HSE predicts that interstitial N in a heterostructure of monoclinic HfO$_{2}$(010) between Pt(111) electrodes (interface 1, 1.2 Å from the electrode's surface plane, 9.4×10¹³ /cm²) (remark: one site in one model; its own relaxation would lower it; run without spin; not checked against measurements) has an E$_{f}$ at the electrode's E$_{F}$ (N$_{2}$ molecule reference) of 0.37 eV.

LC-ωPBE-D3(BJ)/SMD//B3LYP-D4 with no outer waters gives the aqueous conversion of [Sn(C3H4N2)(H2O)3]²⁺ (distorted seesaw, singlet, ligand bound by 1 ring N, protonated at ring N) to [Sn(C3H4N2)(H2O)5]²⁺ (pentagonal pyramidal, singlet, ligand bound by 1 ring N, protonated at ring N) (balanced by liquid water; ligand, in any protonation state: imidazole) (remark: not checked against measurements) a ΔG° at 25 °C of 23.6 kJ mol⁻¹.

ωB97M-V//PBE0-D3(BJ) gives the gas-phase reaction W(CO)5(N2) → W(CO)4(N2) + CO (remark: this method missed its lab check) a reaction enthalpy for bond cleavage at 298 K of 179.1 kJ mol⁻¹, a Gibbs free energy change of the reaction at 298 K and 1 bar of 130 kJ mol⁻¹, a Gibbs free energy change of the reaction at 500 K and 1 bar of 95 kJ mol⁻¹ and a Gibbs free energy change of the reaction at 700 K and 1 bar of 61 kJ mol⁻¹.

ωB97X-D3(BJ) gives the transition state of the gas-phase protolysis Rh(Me-amd)(CO)2 + HCl → RhCl(CO)2 + HMe-amd (singlet path; HMe-amd: N,N'-dimethylacetamidine, Me-amd: N,N'-dimethylacetamidinate) a Rh···N separation in the bond undergoing cleavage of 2.08 Å, a Mayer bond order (MBO) of the Rh–N bond being broken of 0.72, a H···Cl separation in the bond undergoing cleavage of 1.68 Å, a Mayer bond order (MBO) of the H–Cl bond being broken of 0.51, a d(Rh–Cl) of the forming bond of 3.31 Å and a Mayer bond order between the bond-forming Rh and Cl atoms of 0.15.

CCSD(T)//ωB97X-D3(BJ) predicts that the reaction Ni(O$_{2}$CH)(g) + e⁻ → Ni⁺(g) + O$_{2}$CH(g) + 2e⁻ (remark: not checked against measurements) has a thermodynamic threshold energy at 0 K of 12.00 eV.

PBEsol on HSE06 geometries gives a substitutional Ga impurity at the Ti site in rutile (TiO$_{2}$) (charge +1, spin 1, about Cs symmetry, nucleus: O with 3 Ti at 1.92 to 2.02 Å, 2.75 Å from the atom with the most spin, mean of 4 alike) an a$_{iso}$(¹⁷O) of -1.28 MHz, a ¹⁷O dipolar hyperfine coupling T (A∥ = a$_{iso}$ + 2T) of -2.97 MHz, a ¹⁷O quadrupole coupling constant of 1.10 MHz and a Voronoi spin population of the atom of 0.037 electrons.

ωB97X-D3(BJ) gives gaseous Ti(SH)3⁺ (singlet, cation of: tris(sulfanyl)titanium) a charge on the Ti atom from Hirshfeld population analysis (HPA) of 0.63 e and a net Hirshfeld charge of each SH group of 0.12 e.

DD-PBE0 on HSE06 geometries gives As on Si's site next to interstitial N in diamond cubic Si (Fd-3m) (charge +1, spin 1/2, about C1 symmetry, nucleus: Si with 4 Si at 2.33 to 2.36 Å, 3.72 Å from the atom with the most spin, the lower in isotropic coupling's size of 2 such) (remark: this charge is never the stable one; the isotropic part lacks core polarization) a ²⁹Si isotropic hf coupling (A$_{xx}$ + A$_{yy}$ + A$_{zz}$)/3 of -21.0 MHz and an anisotropic part b of the silicon-29 hyperfine interaction (where A∥ = a + 2b) of -3.31 MHz.

r2SCAN with a full core hole gives an O atom (neighbours In at 2.02 Å (which has 4 O), In at 2.04 Å (5 O), In at 2.27 Å (6 O)) in amorphous ternary oxide containing indium and zinc in a mole ratio of 1 to 1 (non-defective cell, melt-quench realization 2, spectrum broadened by 1 eV, photon energies calibrated using the experimental ZnO peak) (remark: such values missed their lab check; a learned potential made the glass) a X-ray absorption onset E$_{onset}$ at the O K edge (0.25 Mb criterion) of 530.83 eV, an O K-edge XAS centroid (528–548 eV) of 538.22 eV, an E$_{peak}$ (O K-edge XAS, peak 1 of 4) of 532.4 eV, an energy of the 2nd of 4 peaks in the O K-edge XANES of 536.9 eV, a hν at O K-edge XAS peak 3 of 4 of 539.0 eV and a 4th peak energy in O K-XANES (of 4 peaks) of 546.1 eV.

r2SCAN+rVV10 gives near-interface regular Si-Si bond in Si$_{4}$O$_{5}$N$_{2}$ on Si(001) (0.1 Å into the amorphous Si4O5N2 from interface 2, total charge 0, reaction: Si-Si + HF → Si-F + H-Si) (remark: one path at one site in one model; the reactants have a lower arrangement; not checked against measurements) an energy change from the isolated neutral site and gaseous HF to the initial state of -0.04 eV.

GGA-PBEsol predicts that wurtzite GaN alloyed with Mg and Zr at 16.7% and 16.7% of the cation sites, respectively ((0001) film, in-plane biaxial strain +2%, a single quasi-random Ga$_{32}$Mg$_{8}$Zr$_{8}$N$_{48}$ configuration) (remark: not checked against measurements) has a static dielectric constant in the c-plane, strain-clamped of 11.90 and a static relative permittivity ε$_{r}$ along c at constant strain of 15.99.

r²SCAN gives N_O in amorphous Ga-Zn oxide (Ga:Zn = 5:1) (at an O site with original Ga–O bond lengths of 1.81, 1.87 and 1.96 Å, E$_{F}$ at the CBM, referenced to ½N$_{2}$ and ½O$_{2}$) (remark: a learned potential made the glass; not checked against measurements, and a related check on crystals missed; one site in one model) a charged-state formation energy (q = +1) of 6.15 eV and a charged-state formation energy (q = -1) of 3.31 eV.